Computed values

Compound	Symmetry	Case	Functional	Result
CaFeO6PbTa	F-43m, #216	at 9 GPa	LAK	net magnetic moment 0.23 μB per atom
MnV	Pm-3m, #221	(001) in-plane biaxial strain of -2%	DFT (PBEsol)	density of states at the Fermi level 0.310 states/eV per atom; mean Fermi velocity 5.756 10⁵ m/s; energy relative to the unstrained cell 18.31 meV/atom; mean in-plane stress, positive in tension -12.83 GPa